Computed values

β-silicon nitride (P6_3/m, no. 176), substitutional Mn impurity at the Si site, charge -2, spin 5/2, about Cs symmetry, nucleus: N with 2 Si at 1.65 Å and 1 Mn at 1.98 Å, 1.98 Å from the atom with the most spin by r²SCAN on HSE06 geometries → ¹⁴N quadrupole coupling constant e²qQ/h 1.38 MHz, site spin magnetisation (Voronoi-cell integration) 0.093 electrons
zinc(II) oxide, substitutional Ag impurity at the Zn site, charge 0, spin 1/2, about C3v symmetry, nucleus: O with 4 Zn at 1.97 Å, 4.96 Å from the atom with the most spin, mean of 3 alike by r²SCAN on HSE06 geometries → ¹⁷O NQCC -0.19 MHz, site spin magnetisation (Voronoi-cell integration) 0.014 electrons
the gas-phase dissociative ionization e⁻ + CuCp(C2H4) → Cu(C2H4)⁺ + Cp + 2 e⁻ by r²SCAN-D4//ωB97X-D3(BJ) (remark: not checked against measurements) → thermochemical threshold at 0 K 10.08 eV
rhombohedral indium gallium zinc oxide (R3m, no. 160), substitutional Zr impurity at the Zn site, ordered model, charge +2, no free-carrier scattering, 1e20 defects/cm³, averaged over directions by PBEsol (partly with r²SCAN force constants) + T-matrix and Boltzmann transport (remark: the same calculation in r2SCAN missed its lab check on dopants that give free carriers; the defect's scattering is probably a little low; the real, disordered material conducts heat much less well) → κ_lat at 300 K with the defect modeled as a pure force-constant perturbation 20.9 W/m·K
the CsCl-type RhAl(110) / one sheet of graphene / CsCl-type RhAl(110) junction, listed from the bottom up, matched at 5:12:5 surface cells, strained by up to 0.6%, each crystal's close-packed rows turned from the last one's by 5° then 5°, taking the sheet's zigzag rows by PBEsol + Landauer transport (remark: the same calculation in r2SCAN missed its lab check on sharp joins of pure metals; an idealized interface) → Sharvin-corrected specific resistance 83.0 fΩ m², mean electron reflection probability 97.3 %, Landauer conductance per unit area 0.01173 ×10¹⁵ S/m²
amorphous In-Ga-Zn oxide (In:Ga:Zn = 1:2:1), H atom (of a hydroxyl; nearest O at 0.999 and 1.59 Å; its O has Ga at 1.85 Å (which has 4 O), In at 2.13 Å (5 O)) at interstitial H (charge -1; as a hydroxyl; nearest metals Ga at 2.5 Å, Ga at 2.6 Å, Ga at 2.6 Å, In at 2.7 Å and Ga at 3.4 Å) by r²SCAN (remark: such values missed their lab check, which had only other elements; a learned potential made the glass; metals trap two of the electrons, and in HSE06 such forms are almost never as stable as charge +1; includes a lasting rearrangement of the glass) → ²H quadrupole coupling constant C_Q 0.190 MHz, electric field gradient asymmetry parameter 0.09
Mo (Im-3m), Ga on Mo's site by r²SCAN (remark: the same calculation in PBEsol missed its lab check) → diagonal component of the isotropic elastic dipole tensor, P_11 = P_22 = P_33 (positive for lattice expansion) -2.4 eV
aluminum nitride, interstitial N, charge +1, spin 1, about Cs symmetry, nucleus: Al with 4 N at 1.87 to 1.90 Å, 4.46 Å from the atom with the most spin, mean of 2 alike by DD-PBE0 on HSE06 geometries (remark: the isotropic part lacks core polarization) → ²⁷Al Fermi contact coupling A_iso 3.01 MHz, axial part b of the aluminum-27 hyperfine interaction (A∥ = A_iso + 2b) 0.51 MHz
Ru(0001) with 1 ML of H in fcc sites, C atom (bonded to 3 H and C) of intact adsorbed BuNH2, coverage 0.99 per nm² by r²SCAN+rVV10 → bond length d(C-H) 1.09 Å, C–C bond length 1.52 Å, Δz above the uppermost heavy atom of the adsorbate-free surface 4.2 Å
the gas-phase ion-pair formation e⁻ + Sn(tBu)(NMe2)2 → Sn(tBu)(NMe2)⁺ + NMe2⁻ + e⁻ by r²SCAN-D4//ωB97X-D3(BJ) (remark: not checked against measurements) → thermochemical threshold at 0 K 7.52 eV
an isolated pair of neutral Al and Cs atoms, lowest electronic state found, classical scattering by the repulsive part of the potential, by centre-of-mass energy by scalar-relativistic ωB97M-V (remark: not checked against measurements) → diffusion cross-section Q⁽¹⁾ at E = 100 eV 4.60 Å², diffusion cross-section Q⁽¹⁾ at E = 300 eV 2.53 Å², diffusion cross-section Q⁽¹⁾ at E = 1000 eV 1.25 Å², diffusion cross-section Q⁽¹⁾ at E = 3000 eV 0.584 Å²
reaction Al(EtCp)(CH3)* → Al(EtCp)* + CH3* on Al/Co-terminated CoAl(110) by RPBE//rev-vdW-DF2 (remark: this method puts whole depositions too far uphill) → reaction energy for separately adsorbed reactants and products -0.49 eV
one K atom on free-standing monolayer 1H-MoS2 with a vacancy of one Mo and all its six S neighbours, where it lands by r²SCAN+rVV10 → Bader charge on the K atom 0.86 e, atomic moment of potassium by Hirshfeld analysis 0.03 μ_B, net spin moment 5 μ_B, minimum K–S distance 3.42 Å, minimum K–Mo distance 3.96 Å
a-InZnO (In:Zn = 1:1), O atom (bonded to 1 In and 3 Zn; 3.00 Å from the defect) at an O vacancy (charge 0; the missing O was bonded to 1 In and 3 Zn; nearest metals Zn at 1.5 Å, Zn at 1.7 Å, Zn at 1.7 Å, Zn at 2.7 Å and In at 3.0 Å) by r²SCAN (remark: not checked against measurements; a learned potential made the glass; it may ionize in a larger cell; includes a lasting rearrangement of the glass; with the core hole its sign may differ) → initial-state oxygen 1s core-electron binding energy minus its mean value in the film without defects 0.30 eV, initial-state O 1s core-level binding energy shift relative to the same atom in the defect-free structure 0.08 eV
RP Ba3Hf2O7, (001) film at +2% biaxial strain, space group Cmcm, the ideal Ruddlesden-Popper cell's axes a ≤ b, single domain at 0 K and fixed strain by GGA-PBEsol (remark: not checked against measurements; functionals give different space groups) → cross-plane relative permittivity ε_r from the D–E chord between ±1 MV/cm 20.8, field-induced polarization perpendicular to the film at 1 MV/cm 1.75 μC/cm², ESD (1 MV/cm, field normal to film) 0.88 J/cm³
cubic V3Zn2N (P4_132, no. 213), r2SCAN structure by PBEsol + Boltzmann transport with a constant mean free path (remark: not checked against measurements) → orbital magnetoresistance with the field perpendicular to the current (three-axis average, field × mean free path = 100 T nm) 3.5 %, orbital magnetoresistance with the field perpendicular to the current (three-axis average, field × mean free path = 1000 T nm) 99 %, longitudinal orbital MR (three-axis average, field × mean free path = 100 T nm) 2.1 %, longitudinal orbital MR (three-axis average, field × mean free path = 1000 T nm) 34 %
the gas-phase reaction BeF2 → BeF + F by a collision-limit estimate on ωB97M-V//PBE0-D3(BJ) (remark: not checked against measurements) → maximum possible log10 k∞ at 200 °C, k∞ in s⁻¹ -59.7, maximum possible log10 k∞ at 300 °C, k∞ in s⁻¹ -46.3, maximum possible log10 k∞ at 400 °C, k∞ in s⁻¹ -36.9
dissociation step N2(a) → 2 N(a) over Ir(111) with an adlayer of 7.8 NH per nm², 1.03 nm² cell by rev-vdW-DF2 (remark: not checked against measurements; the layer rearranges into a higher form than its reference, and a lower one may exist) → reaction energy for separately adsorbed reactants and products 1.63 eV
orthorhombic LaPd (Cmcm, no. 63) by r²SCAN (remark: not checked against measurements) → square of the intraband plasma energy along the a axis 22.6 eV², b-axis Drude plasma energy squared 17.2 eV², squared Drude plasma frequency (ħω_p)² along c 30.1 eV²
TiN(111), with a full layer of O in the places of the next N, and H on one O in three, reaction O-H* + MoCl5 → O-MoCl4* + HCl, 0.93 nm² cell by RPBE//r²SCAN+rVV10 (remark: r2SCAN+rVV10 missed its lab check on barriers; the saddle may be that of another motion) → ΔE_TS (vs. separated reactants) 0.00 eV
cubic diamond (carbon), interstitial Mn atom by HSE → d_NN(Mn–C) at q = +1 1.73 Å, d_NN(Mn–C) at q = 0 1.73 Å, d_NN(Mn–C) at q = -1 1.72 Å, d_NN(Mn–C) at q = -2 1.71 Å
CaCu4Al8 (I4/mmm), r2SCAN structure by PBEsol + Boltzmann transport with a constant mean free path (remark: the same calculation in r2SCAN missed its lab check) → low-field Hall coefficient R_0 for H ∥ a at T = 295 K 5.08 ×10⁻¹⁰ m³/C, ordinary weak-field Hall coefficient at 295 K with the field along the c axis (negative for electron-like carriers) -0.350 ×10⁻¹⁰ m³/C, direction-averaged initial slope dρ_H/dB of the ordinary Hall resistivity at 295 K (negative if electron-like) 3.27 ×10⁻¹⁰ m³/C
bare monoclinic ZrO2(-111), etch step CF4(g) → CF3 (on 1 O) + F (on 1 Zr) (CF4 breaking its C-F bond), 1.33 nm² cell by transition-state theory on r²SCAN+rVV10 (remark: not checked against measurements) → log10 of the rate per empty site in s⁻¹ for gas-phase reactant at 1 Torr crossing the barrier at 25 °C -26.7, log10 of the rate per empty site in s⁻¹ for gas-phase reactant at 1 Torr crossing the barrier at 250 °C -14.3, log10 of the rate per empty site in s⁻¹ for gas-phase reactant at 1 Torr crossing the barrier at 600 °C -7.4, lg(k/s⁻¹) at 25 °C, reactant already adsorbed -22.3, lg(k/s⁻¹) at 250 °C, reactant already adsorbed -7.5, lg(k/s⁻¹) at 600 °C, reactant already adsorbed 0.3
the gas-phase abstraction HfF4 + SiH3 → HfF3 + SiH3F by ωB97X-D3(BJ) → entropy change from separated reactants to the transition state on the doublet potential energy surface at 298 K and 1 bar -129.2 J/(mol K), ZPE correction to the doublet barrier height measured from the isolated reactants 7.8 kJ mol⁻¹
perovskite SrTiO3 with 1 Hf for Ti in 4 formula units, (110) film at 0% biaxial strain, space group P1 by r²SCAN+rVV10 (remark: not checked against measurements; for one orientation of the dopants) → largest deviation of O from its ideal lattice site 0.35 Å
Cu atom dissolved interstitially in amorphous Y2O3, charge +1, Fermi level at mid-gap, mean over cells' lowest sites by r²SCAN (remark: not checked against measurements; a learned potential made the glass; the glass settled further in some cells) → heat of solution relative to bulk Cu 0.28 eV, formation energy with μ_Cu set to the energy of an isolated Cu atom -3.62 eV
gas-phase reaction OsO3 → OsO2 + O by ωB97M(2)//PBE0-D3(BJ) (remark: not checked against measurements) → bond dissociation enthalpy (BDE) at 298 K 611.3 kJ mol⁻¹
the reaction Ta(NH3)F5* → Ta(NH2)F5* + H* on N-terminated ε-TaN(10-11) by r²SCAN+rVV10//rev-vdW-DF2 (remark: this method puts whole depositions too far uphill; a bond is so stretched that an adsorbate may be little more than its pieces) → reaction energy for separately adsorbed reactants and products -0.67 eV
gas-phase reaction Ge(OEt)4 + HF → GeF(OEt)3 + EtOH by ωB97M(2)//PBE0-D3(BJ) (remark: not checked against measurements) → reaction enthalpy at 298 K -19.4 kJ mol⁻¹
BCl3 adsorbed on amorphous SiO2 with 4.1 OH per nm², coverage 0.69 per nm², intact by r²SCAN+rVV10 (remark: this method missed its lab check; one small patch, and a learned potential made the glass; the surface is metastable, as it has a lower form) → E_ad (negative values indicate attraction to the surface) -0.84 eV
amorphous Si2N2O with NH2, OH and NH surface densities of 1.7, 3.4 and 3.4 nm⁻², respectively, etch step (*NH)2(*O)Si(OH) + HF(g) → (*NH)(*O)SiF(OH) + *NH2 (HF breaking the Si-N back bond, with a neighbouring group of the surface as the proton's relay), at the Si that starts bonded to O at 1.62, O at 1.66, N at 1.70 and N at 1.73 Å, whose 1.70 Å bond breaks, 1.18 nm² cell by r²SCAN+rVV10 (remark: its edge-sharing tetrahedra may be unusually reactive; one patch of a glass that a learned potential made; one site of one small amorphous model; the surface is metastable, as it has a lower form) → change in zero-point energy from the separated reactants to the product 0.14 eV
gas-phase dissociative electron attachment e⁻ + ZrCl2(NMe2)2 → ZrCl2(NMe2) + NMe2⁻ by B2GP-PLYP-D3(BJ)//ωB97X-D3(BJ) (remark: not checked against measurements) → thermochemical threshold at 0 K 3.46 eV